DFT results

1. Si2Te3 [P-31m]: HSE06 hybrid DFT (remark: doubtful: it includes the strain energy of another functional's geometry) formation energy 0.00 eV per atom [expt.: Si2Te3 (P-31c): formation enthalpy = -18.3 kcal/mol (mass spectrometry of vapour)]
2. InAlPSb [P222_1, orthorhombic]: WC (remark: doubtful: it includes the strain energy of another functional's geometry) formation energy -0.19 eV per atom
3. Ti5Co [P6_3/mmc, hexagonal]: GGA-PBEsol formation energy -0.11 eV per atom
4. Zr3Ni4Ge2Si2 [Immm, orthorhombic]: r2SCAN meta-GGA formation energy -0.87 eV per atom
5. ZrGa2Al [I-4m2, tetragonal]: HSE06 hybrid DFT (remark: doubtful: it includes the strain energy of another functional's geometry) formation energy -0.56 eV per atom
6. ZrBi [P4/nmm, tetragonal]: r2SCAN meta-GGA formation energy -0.43 eV per atom
7. TiSb2P2 [Amm2]: GGA-PBEsol formation energy -0.23 eV per atom
8. Sc2PtNiZn4 [Amm2]: r2SCAN meta-GGA formation energy -0.56 eV per atom
9. Zr2Ta3Ge4 [P2_1/c, monoclinic]: BEEF-vdW (remark: doubtful: it includes the strain energy of another functional's geometry) formation energy -0.57 eV per atom
10. Nb2Co3Al [P6_3/mmc, hexagonal]: HSE06 hybrid DFT formation energy 0.06 eV per atom
11. Ir6Al2B [Fm-3m, cubic]: PET-OMAD-S (machine-learned potential) formation energy -0.40 eV per atom
12. V2Ru [Cmcm, orthorhombic]: MS-B86bl (remark: doubtful: it includes the strain energy of another functional's geometry) formation energy -0.37 eV per atom